{"compound": "V_O + 2 H near the a-HfO₂/a-SiO₂ interface", "system": "at a depth of 0.8 Å in amorphous SiO₂ from interface 1", "method": "r2SCAN", "remark": "one site in one model; not checked against measurements", "E_bind (>0 if bound) with respect to 2 separate H_i at 4.0 Å inside a-SiO₂, EF at the a-HfO₂ mid-gap [eV]": 1.30, "Eb (positive = bound) vs. 2 isolated interstitial H atoms 4.0 Å into a-SiO₂, EF at the CBM of a-HfO₂ [eV]": -0.85}